SbSiTe3 in R-3
functional: r2SCAN+rVV10
volumetric mass density: 5.46 g/cm^3
ΔE vs. competing phases: -25 meV atom⁻¹
atomisation energy per atom: 3.16 eV atom⁻¹

LaPdIn in P-62m
functional: r2SCAN
volumetric mass density: 8.23 g/cm^3
ΔE vs. competing phases: -45 meV atom⁻¹
atomisation energy per atom: 4.36 eV atom⁻¹
total DOS at the Fermi energy: 0.91 per eV per atom

GePtY$_{2}$ in P2$_{1}$/m
functional: PBEsol
volumetric mass density: 8.35 g/cm^3
ΔE vs. competing phases: -2 meV atom⁻¹
total DOS at the Fermi energy: 0.27 per eV per atom

CuN$_{12}$Sc$_{24}$Zn$_{12}$ in Amm2, no spin
functional: r2SCAN
volumetric mass density: 4.75 g/cm^3
atomisation energy per atom: 4.78 eV atom⁻¹
total DOS at the Fermi energy: 0.467 per eV per atom